Simulation summary

CdF<sub>6</sub>Pb [R-3], -1.5% (0001) biaxial strain | LDA | min. optical phonon freq. at Γ (imag. as negative) 42.66 cm^-1
Ge<sub>3</sub>PbSiSn<sub>7</sub> [P3m1] | PET-OMat-S (machine-learned potential) | min. optical phonon freq. at Γ (imag. as negative) 23.48 cm^-1
2H-niobium(IV) sulfide [P6<sub>3</sub>/mmc], +1% uniaxial strain parallel to [11-20] | rVV10 | min. optical phonon freq. at Γ (imag. as negative) 32.32 cm^-1
Al<sub>2</sub>B<sub>2</sub>GaN<sub>5</sub> [Imm2], under 8 GPa | PBEsol | min. optical phonon freq. at Γ (imag. as negative) 180.4 cm^-1 | lattice thermal conductivity at room temperature, averaged over x, y and z 74.03 W m⁻¹ K⁻¹ | Tr(κ<sub>L</sub>)/3 at room temperature with zero isotopic mass variance 77.75 W m⁻¹ K⁻¹